Computed values

O vacancy in the vicinity of the a-InGa3Zn2O8/a-Al2O3 interface, 3.9 Å into the amorphous InGa3Zn2O8 from interface 2, at a site bonded to 2 Ga + 1 Zn; TASK (remark: one site in one model; a lower structure may be missing; the same calculation in HSE06 missed its lab check); transition level above valence band of amorphous InGa3Zn2O8 (+2/0): 1.71 eV